{"formula": "hydroxylated monoclinic HfO2(001), with 7.6 bridging OH per nm²", "case": "reacted HF (split into F (on Hf) and H (on O)), coverage 0.95 per nm²", "xc": "r²SCAN on r²SCAN+rVV10 geometries", "remark": "other products may be lower", "adsorbate-induced VL shift vs. the surface before adsorption [eV]": 0.01}